DFT results

AM05 predicts that a neutral Na vacancy in rhombohedral CrNaSe2 [R-3m] (28-atom cell, from the pure elements) (remark: doubtful: it includes the strain energy of another functional's geometry) has a defect formation enthalpy ΔH_f of 1.78 eV. PBEsol predicts that Te-site I (site 1 of 2) in monoclinic ordered ZnSe0.5Te0.5 [P2] (1 in 6) has an energy of substitution of 0.41 eV. LDA gives a sheet of BiSbTe3 [Cm] (1 layer) a VBM depth below vacuum of 5.36 eV. r2SCAN predicts that NaLiGe4N6 [Cm] has a theoretical energy band gap of 2.98 eV. AM05 predicts that Sn-site Ga in orthorhombic ordered Sn0.25Ge0.75 [Fmm2] (1 in 8) has a density of states within about 0.4 eV of the Fermi energy of 0.119 states/eV per atom. r2SCAN predicts that neutral O at an interstitial site in monoclinic AlSc2N3 [P21/m] (24-atom cell) has a largest atomic shift in the host crystal of 2.548 Å. LDA predicts that a neutral Sb-on-vanadium antisite in rhombohedral SbVC2 [R3m] (28-atom cell, from the pure elements) (remark: doubtful: it includes the strain energy of another functional's geometry) has a defect formation enthalpy ΔH_f of 1.79 eV. PBE predicts that Si-site In in C40 WSi2 (1 in 18) has an energy of substitution of 2.04 eV. HSE06 gives Te-site As (next to 3 Sb) in a sheet of BiSbSTe2 (12.5% As) a theoretical occupied-unoccupied gap of 0.000 eV. HSE06@PBE gives the (010) surface of Ge2SeTe [Cm] (6.1 Å film) a theoretical energy band gap of 1.19 eV. PBE gives the neutral Si self-interstitial in monoclinic ordered Ge0.1Si0.9 [Cm] (30-atom cell, Si-rich) (remark: doubtful: it includes the strain energy of another functional's geometry) a defect formation enthalpy ΔH_f of 4.13 eV. PBE predicts that S-site Br in orthorhombic CrCs2S2 [Ibam] (12.5% Br) has a density of states within about 0.4 eV of the Fermi energy of 0.341 states/eV per atom, a spin polarization near the Fermi level of 99.05 %, a total magnetic moment per cell of 17 μB and a largest local magnetic moment (spin contribution) of 4.052 μB.